Calculations on the band of the antisymmetric C-H stretch of CH3 bonded to Si (6 modes per cell) at the reacting site before the step O-SiMe3* + ZrCp(NMe2)3 → O-Zr(C5H5)(NMe2)2* + SiMe3(NMe2) (earlier: SiMe3(NMe2) binds at O-H and loses NMe2 as HNMe2) on low-cristobalite SiO2(101) (single-silanol coverage: 4.9 nm⁻²) (1.6 nm² cell) with rev-vdW-DF2 (remark: not checked against measurements) yield an infrared intensity (per cell, field normal to the surface) of 14 km/mol.